Ba2Ti13O22 (space group P21) by r2SCAN+U => linear pressure coefficient of E_g -18.2 meV/GPa, calculated volumetric deformation potential of the energy gap 2.80 eV, calculated derivative of the smallest direct gap with respect to ln V 3.33 eV, logarithmic derivative of the magnetic moment with respect to volume 1.04, bulk modulus 154 GPa
CaLa2O4 (space group Fd-3m) by r²SCAN => linear pressure coefficient of E_g -3.3 meV/GPa, calculated volumetric deformation potential of the energy gap 0.32 eV, calculated derivative of the smallest direct gap with respect to ln V 0.25 eV, bulk modulus 96.0 GPa